formula; symmetry; system; method; remark; result
BaFeSi3; I4mm; V_Si[0] defect (5-fold site), 25-atom simulation cell; r2SCAN; -; "DOS within ~0.4 eV of EF 0.545 states/eV per atom; spin polarization around the Fermi energy -40.06 %; total spin magnetic moment of the cell 8.772 μ_B; largest on-site spin moment 2.221 μ_B"
AlNbTiW; F-43m; W_Ti[0] defect, 32-atom simulation cell; HISS; -; DOS within ~0.4 eV of EF 0.481 states/eV per atom
C5NbSi3W; P3m1; V_C[0] defect (site 4 of 5), 40-atom simulation cell; N12; -; DOS within ~0.4 eV of EF 0.261 states/eV per atom
MnCo4Ru; Amm2; -; r2SCAN; -; "DOS within ~0.4 eV of EF 1.263 states/eV per atom; spin polarization around the Fermi energy -11.17 %; largest on-site spin moment 3.088 μ_B"
B6MoV2; P6/mmm; W_V defect, 1 out of 6; mBEEF; -; DOS within ~0.4 eV of EF 0.399 states/eV per atom
TaIr; Pmma; Pt substituting for Ir (site 2 of 2), 1 in 12; TM; -; DOS within ~0.4 eV of EF 0.740 states/eV per atom
SSb5Sr8; I-4; V_Sb[0] defect (site 1 of 2), 28-atom simulation cell; PBEsol; doubtful: the average over energy may be far from the value at the Fermi level itself, and can even change the other way; DOS within ~0.4 eV of EF 0.107 states/eV per atom
B2Mo3; P4/mbm; Nb_Mo defect (12-fold site), 1 out of 18; HSE06; -; DOS within ~0.4 eV of EF 0.404 states/eV per atom
HfTe4; C2/c; I_Te defect, 1 out of 24; LDA; -; DOS within ~0.4 eV of EF 0.278 states/eV per atom
HfGa2-type Al2Ti; -; Sb_Ti defect, 1 out of 8; MS-PBEl; -; DOS within ~0.4 eV of EF 0.498 states/eV per atom
AgCuAl6; Fm-3m; neutral Al-on-Cu antisite, 32-atom cell; LDA; -; DOS within ~0.4 eV of EF 0.403 states/eV per atom
BiLaSbY; R3m; Zr_La defect, 14.3% Zr-doped; LDA; -; DOS within ~0.4 eV of EF 0.226 states/eV per atom
AlC2V3; P63/mmc; N_C defect, 1 out of 16; PBEsol; -; DOS within ~0.4 eV of EF 0.511 states/eV per atom
PdPtTe4; C2/m; -; PBEsol; -; "DOS within ~0.4 eV of EF 0.436 states/eV per atom; Voigt–Reuss–Hill shear modulus 34.95 GPa; Hill-averaged Young's modulus 89.48 GPa; polycrystalline Poisson's ratio ν (Hill average) 0.280; speed of sound (longitudinal, polycrystalline) 3.503 km s⁻¹; aggregate shear-wave velocity VS 1.936 km s⁻¹"
Mo2V2S5Se3; Pm; Nb substituting for V (next to 1 S and 5 Se), 1 in 4; r²SCAN+D3(BJ); -; DOS within ~0.4 eV of EF 0.494 states/eV per atom
CeFS; P4/nmm; V_F[0] defect, 24-atom simulation cell; HSE06; doubtful: the cells may be in different spin or electronic states, so their differences needn't come from the stated change; "DOS within ~0.4 eV of EF 0.060 states/eV per atom; spin polarization around the Fermi energy 56.36 %; largest on-site spin moment 0.985 μ_B"